Computed values

Within r2SCAN+rVV10, the reaction Si2H5* → SiH2* + SiH3* (decomposition of an adsorbed fragment; the group's SiH3 moves to a surface Si atom that is three or more bonds from its site, and its Si atom bonds to a surface Si atom that is two bonds from its site) at the two atoms of one dimer (Si-Si2H5 and Si-H) on otherwise bare Si(001)-(2×1) (2.36 nm² cell) (remark: other bonds change too) is found to have a ZPVE correction to the activation barrier of -0.03 eV.